First-principles data

W substituting for Al at the Σ3 (112)[1-10] symmetric tilt grain boundary in CsCl-type RuAl, 4.59 solute atoms per nm² by DFT (r2SCAN) => shortest W-Ru distance 2.57 Å, shortest W-Al distance 3.01 Å, Bader charge of the W solute 0.82 e, expansion normal to the boundary, relative to the clean one 0.10 Å